Formula, Space group, Case, Functional, Remark, Result
gaseous CoCp(CO)(CNMe)⁺, -, cation of: carbonyl(cyclopentadienyl)(methyl isocyanide)cobalt, ωB97M-V//ωB97X-D3(BJ), -, ground-state spin multiplicity (2S + 1) 2
activated complex in the gas-phase protolytic reaction between SiClF2CH3 and HF that yields SiClF3 and CH4, -, along the singlet reaction coordinate, ωB97X-D3(BJ), -, r_H–C (forming bond) 1.33 angstrom; MBO(H···C) for the bond being formed 0.43
one hydrogen atom incorporated in delta-phase Ni2Si at the silicon lattice site 3.1 Å below the (100) surface terminated by nickel, -, "b < a < c setting, H off-centre in the vacancy, vacancy formation included", RPBE on rescaled rev-vdW-DF2 geometries, the same calculation in rev-vdW-DF2 missed its lab check on pure metals, segregation energy ΔE_seg referenced to a like site 3.5 Å beneath the surface (negative values favour this site) 0.27 eV
diffusion of the pair of substitutional S and a vacancy on Si sites along the coincidence interface of tetragonal MoSi2(110) with two sheets of graphene, -, "supercell with 4:13 surface unit cells, rotation angle 13.9°, in-plane strains in graphene of 2.1% and 1.8%", rev-vdW-DF2, "the same calculation in r2SCAN missed its lab check; an idealized interface; may be too low, as the bulk's cell is small", "migration barrier in the easiest direction minus the bulk's, plus the segregation energy -2.30 eV"
monoclinic HfO2, P21/c, "Ti on Hf's site next to interstitial N, net spin 0 μB at charge +3 and 1 μB at charge +2, in a metastable form at charge +2", DD-r²SCAN, it has rearranged away from the named sites, charge-state transition level (3+/2+) referenced to the VBM 3.52 eV; charge-state transition level (3+/2+) under the CBM 3.06 eV
a-InGaZnO (In:Ga:Zn = 1:3:6), -, "Zn atom (bonded to 4 O; to 5 O without the defect; 2.41 Å from the defect) at an O vacancy (charge +2; the missing O was bonded to 1 Ga and 2 Zn; nearest metals Zn at 2.3 Å, Zn at 2.4 Å, Ga at 2.5 Å, Zn at 2.9 Å and Ga at 3.0 Å)", DFT (r2SCAN), "not checked against measurements; a learned potential made the glass; without the cell's charged background, about 0.2 eV higher per unit of positive charge; with the core hole its sign may differ", "initial-state Zn 1s binding energy relative to the average for zinc in the defect-free film 0.18 eV; ΔEB(Zn 1s, initial state) with respect to the same site in the defect-free cell 0.62 eV"
MgZnO2, Pmc21, "N_O, ordered alloy, lattice site 2a, coordination shell Mg ×2, Zn ×2 at avg. 1.98 Å", hybrid DFT (HSE06), a further charge may be stable; not checked against measurements, highest stable charge state 3 e; minimum stable charge state -1 e
amorphous ternary oxide containing gallium and zinc in a mole ratio of 1 to 1, -, "Zn atom (bonded to 4 O at 1.96 to 2.09 Å), sample 4, generated by quenching, no defect introduced", DFT (r2SCAN), such values missed their lab check; a learned potential made the glass, zinc-67 quadrupolar coupling C_Q 12.5 MHz; asymmetry parameter η of the electric field gradient tensor 0.28
RuAl(110) surface carrying 1.0 Cl atoms per nm² on its terrace, -, "etch step *Ru + *Cl → RuCl(g) (the Ru is an adatom, and takes Cl from the terrace), 1.00 nm² surface cell", r²SCAN+rVV10, not checked against measurements; its electronic state is in doubt; r2SCAN+rVV10's magnetism here may be an artefact; the open-shell product is less sure, "overall activation energy with desorption included, taken as the largest climb from any state to a later one 5.40 eV"
reaction RuCp2* → Ru(cyclo[CCHCHCHCH])(Cp)* + H* on Ru(0001), -, -, harmonic transition-state theory on rev-vdW-DF2, "this method missed its lab check on barriers; an adsorbate's ring lies on the surface, and has nearly left its metal", base-10 logarithm of the per-site reverse rate constant in s⁻¹ at 300 °C and unit coverages -10.7
alpha-quartz SiO2, -, "Sn_Si-S_O, total spin moment of 0 μB in the 0 charge state and 1 μB in the -1 charge state", hybrid DFT (HSE06), one vibration describes it poorly; such values missed their lab check, "dimensionless Huang–Rhys coupling constant S for the defect relaxing in charge state 0 from its charge -1 geometry 80; effective harmonic phonon energy of the q = 0 potential energy curve in the 0/-1 configuration coordinate diagram 19 meV; dimensionless Huang–Rhys coupling constant S for the defect relaxing in charge state -1 from its charge 0 geometry 60; effective harmonic phonon energy of the q = -1 potential energy curve in the 0/-1 configuration coordinate diagram 24 meV; PL FWHM (0 K, hole capture, initial charge -1) 0.60 eV"
bismuth segregated at the Cu(111)∥Al-terminated wz-AlN(0001) coincidence interface, -, "one solute atom per 0.72 nm², with AlN strained -2.2% and -2.2% to fit a 13:9 surface-cell match at 13.9° rotation", RPBE, "the same calculation in r2SCAN missed its lab check; an idealized interface, with no sites tried inside the AlN; the conductor would break within itself first", "Rice-Wang ΔW_sep per solute, solute retained on the cleaved Cu surface (< 0 embrittling) -1.45 eV"
gas-phase dissociation Zr(OMe)4(PH3)⁺ (in loosely held pieces) → Zr(OMe)3(PH3) + OCH3⁺ (rearranged), -, -, ωB97M-V//ωB97X-D3(BJ), not checked against measurements, energy of dissociation at 0 K 4.33 eV
wurtzite AlN, -, "N_i-Ga_Al, charge +1, spin 1, about Cs symmetry, nucleus: Al with 4 N at 1.84 to 1.88 Å, 2.62 Å from the atom with the most spin, mean of 2 alike", r²SCAN on HSE06 geometries, -, ²⁷Al CQ 12.3 MHz; spin density integrated over the atom's Voronoi cell 0.026 electrons
bare Rh(111), -, "band of the symmetric Rh-N stretch of NH bonded to N and two Rh (mixed with the skeletal bend at NH bonded to N and two Rh; skeletal bend at Rh bonded to N and 9 Rh; one mode per cell) at the reacting site after the step N2H4 → NHNH2* + H* (N2H4 dissociates at a bond to H), 1.0 nm² cell", DFT (PBEsol), not checked against measurements; the product may have lower forms, IIR per cell (E ⊥ surface) 0.2 km/mol
diffusion of titanium atoms along the Σ9 coincidence-site-lattice symmetric tilt boundary (221)[1-10] in fcc aluminum, -, -, DFT (PBEsol), the same calculation in r2SCAN missed its lab check, "energy of Ti in the substitutional position above its ground-state configuration there 0.00 eV; relative energy of the substitutional Ti–vacancy pair on Al sites, referenced to the most stable Ti state there 0.25 eV; relative energy of the Ti interstitial or interstitialcy, referenced to the most stable Ti state there 0.57 eV"
Hf segregated at the Σ9 (221)[1-10] symmetric tilt grain boundary in bcc Mo, -, "solute swapped for a Mo atom 0.6 Å from the plane of the boundary, one per 0.89 nm² of boundary area", DFT (r2SCAN), this method missed its lab check, E_seg vs. substitutional solute in bulk Mo (E_seg < 0: segregation favored) -0.05 eV
gaseous CF2Br, -, name: bromodifluoromethyl radical, binary-encounter-Bethe (BEB) theory on G0W0 levels//ωB97X-D3(BJ), not checked against measurements, peak position of the electron-impact ionization cross section 87 eV
amorphous ternary oxide containing indium and gallium in a mole ratio of 1 to 1, -, "O atom (bonded to 1 In and 2 Ga; 3.05 Å from the defect) at interstitial H (charge +1; as a hydroxyl; nearest metals Ga at 2.5 Å, In at 2.6 Å, Ga at 2.6 Å, Ga at 2.7 Å and In at 2.8 Å)", HSE06 on r²SCAN geometries, such values missed their lab check; a learned potential made the glass; includes a lasting rearrangement of the glass, ¹⁷O NMR quadrupolar coupling parameter C_Q 5.97 MHz
"hydroxylated monoclinic ZrO2(-111), with 4.5 bridging OH per nm²", -, "Mg atom (bonded to 5 C, and to 2 O of the surface) of intact adsorbed MgCp2, coverage 0.75 per nm²", r²SCAN on r²SCAN+rVV10 geometries, "partly dissociated, with a bond stretched by over 18%; a bond of the surface opens", "Mg Bader charge (ground state) 1.67 e; net Bader charge of the core-ionized magnesium atom, core-hole charge included 2.14 e; gain in QTAIM electron population of the adsorbate due to the core hole (exaggerates the charge transfer) 0.20"
TaB2, P6/mmm, "interstitial Cl diffusion, along the fastest axis, almost isotropic, Cl2 pressure of 1 bar, dilute-solution approximation, compound formation neglected", PBEsol + harmonic transition-state theory on rescaled r²SCAN geometries and vibrations, "not checked against measurements; the real crystal is probably full of vacancies, unlike this ideal one; the small cell strains the interstitial, raising its energy; the small cell strains the saddle, raising its energy", log10 permeability in atoms/(m·s) at 100 °C -143.3; log10 permeability in atoms/(m·s) at 400 °C -71.8; log10 permeability in atoms/(m·s) at 800 °C -38.7
wurtzite GaN, P63mc, "Mg_Ga-F_N, charge 0, spin 1/2, about C1 symmetry, nucleus: Ga with 4 N at 1.94 to 1.95 Å, 3.15 Å from the atom with the most spin", DD-PBE0 on HSE06 geometries, this charge is never the stable one, e²qQ/h for ⁶⁹Ga -3.49 MHz; spin density integrated over the atom's Voronoi cell 0.010 electrons
rutile TiO2, -, "Ru_Ti, charge 0, spin 1, about D2h symmetry, nucleus: O with 3 Ti at 1.91 to 1.99 Å, 5.39 Å from the atom with the most spin, mean of 4 alike", r²SCAN on HSE06 geometries, in a test radical the isotropic part was over 25% off the all-electron value, "¹⁷O isotropic hyperfine coupling constant -0.31 MHz; axial component of the ¹⁷O hyperfine tensor, (A∥ − A_iso)/2 -0.29 MHz"
Fe on Zr's site in free-standing monolayer 1T-ZrS2, -, -, rev-vdW-DF2, such values missed their lab check, charge-state transition level (+/-) referenced to the VBM 0.48 eV; charge-state transition level (+/-) under the CBM 0.65 eV; ε(+1/-1) vs. vacuum -6.11 eV
4H-SiC, P63mc, "P on C's site next to vanadium (V, which isn't a vacancy) on Si's site, 4H polytype, charge 0, spin 1, on the quasi-cubic site of C and the quasi-cubic site of Si, about C3v symmetry, nucleus: V with 4 C at 1.99 to 2.47 Å and 1 P at 2.28 Å, part of the defect and with the most spin", PBEsol on HSE06 geometries, -, spin density integrated over the atom's Voronoi cell 1.521 electrons
OsAl, Pm-3m, "substrate-free layer, 1.06 nm thick, parallel to the (110) plane, 5-atomic-layer film with current flowing along [1-10] at 300 K", PBEsol on rescaled r²SCAN geometries, not checked against measurements, ballistic-limit G/W 12.5 G₀/nm; Sharvin conductance per unit area 0.918 ×10¹⁵ S/m²; ballistic conductance per unit area relative to bulk 0.670; conductivity normalised by its bulk value at the same constant τ 0.504
splitting of Al(CH3)2Cl* into Al(CH3)Cl* and CH3* on the aluminum-terminated (110) face of Al3Ti already carrying 8.6 adsorbed bromine atoms per square nanometer, -, surface cell area 1.4 nm², harmonic transition-state theory on RPBE//rev-vdW-DF2, "the surface itself rearranges; the layer rearranges into a lower form than its reference; the layer has a lower arrangement that the search missed; counts from the reactant's rearranged layer; the top may be too high, as its layer is in a higher form than the reactant's; may include a further rebuilding of the surface; a lower path, on which other bonds change too, may exist; only an estimate, as no saddle converged; may be too fast, as any rise to the separated fragments isn't counted; the reactant is unbound in this method, so this means little", log10 of the forward rate constant in s⁻¹ at 200 °C -45.2; log10 of the forward rate constant in s⁻¹ at 300 °C -35.3; log10 of the forward rate constant in s⁻¹ at 400 °C -28.4
the reaction HCOOH* → HCO* + OH* on Pt(111), -, -, rev-vdW-DF2, not checked against measurements, reaction energy with each species adsorbed separately 0.68 eV
a-InGaZnO (In:Ga:Zn = 2:3:1), -, "Zn atom (bonded to 3 O and 1 H; to 4 O without the defect; 1.72 Å from the defect) at an O vacancy with one H 2.0 Å away (charge -1; as H on metal; the missing O was bonded to 1 In and 2 Ga; the metals nearest to the vacant site are In at 1.5 Å, Ga at 2.0 Å, Ga at 2.6 Å, Zn at 3.3 Å and Ga at 3.4 Å)", HSE06 on r²SCAN geometries, "such values missed their lab check; a learned potential made the glass; it may ionize in a larger cell; metals trap two of the electrons, and in HSE06 such forms are almost never as stable as charge +1", zinc-67 quadrupolar coupling C_Q 19.4 MHz
amorphous In-Ga-Zn oxide (In:Ga:Zn = 3:1:1), -, "O atom (of a hydroxyl; neighbours In at 2.23 Å (which has 6 O), In at 2.24 Å (6 O), Zn at 2.34 Å (6 O); H at 0.974 Å; 0.97 Å from the defect) at interstitial H (charge +1; as a hydroxyl; nearest metals In at 2.4 Å, Zn at 2.5 Å, Zn at 2.6 Å, In at 2.6 Å and In at 2.6 Å)", HSE06 ΔSCF on r²SCAN geometries, "a learned potential made the glass; without the cell's charged background, about 0.2 eV higher per unit of positive charge", O 1s BE shift vs. mean O BE of the defect-free film 1.09 eV
HfSSe-over-HfS2 heterostructure (S-Hf-Se upward) with a top-layer displacement of 5/12 along the long cell diagonal relative to AbC CaB stacking, -, "AbC AbC at 1/3, sites lettered bottom first, anions capitalized, common strained lattice", r²SCAN+rVV10, not checked against measurements, relative energy with respect to AbC AbC stacking 10.77 meV per unit cell; distance from the top atomic plane of the lower layer to the bottom atomic plane of the upper layer 3.095 angstrom; dipole potential step (upper vacuum relative to lower vacuum) -33.2 mV
gas-phase protolysis Ni(tmeda)Cl2 + CH3CH(CH3)OH → Ni(CH3CH(CH3)O)(tmeda)Cl + HCl, -, tmeda: tetramethylethylenediamine, collision-limit rate theory on r²SCAN-D4//ωB97X-D3(BJ), "the same calculation in ωB97M-V missed its lab check on rates; no saddle was found, and the real rate may be far lower", log10 of an upper bound on the high-pressure-limit rate coefficient in cm³ molecule⁻¹ s⁻¹ at 100 °C -24.2; log10 of an upper bound on the high-pressure-limit rate coefficient in cm³ molecule⁻¹ s⁻¹ at 200 °C -21.5; log10 of an upper bound on the high-pressure-limit rate coefficient in cm³ molecule⁻¹ s⁻¹ at 300 °C -19.8; log10 of an upper bound on the high-pressure-limit rate coefficient in cm³ molecule⁻¹ s⁻¹ at 400 °C -18.6